First-principles data

- YOs2 (Fd-3m): DFT (r2SCAN) magnetization M 0.0 Bohr magnetons per atom
- Sc$_{2}$Ti$_{2}$WIn (P4/mmm): DFT (PBEsol) K$_{0}$ 100 GPa